Computed values

1. the Ti-terminated C49 TiSi2(010) / 8 Cl atoms per nm² / Si2-terminated C49 TiSi2(010) junction, listed from the bottom up, close-packed rows parallel: r²SCAN (remark: this method missed its lab check; an idealized interface) work of separation (at the weakest cut) 0.21 J/m²